Calculated properties

monoclinic F8 Si1 Sr2 in C2/m; DFT-PBEsol (remark: doubtful); hole effective mass (harmonic mean over directions) 2.558 mₑ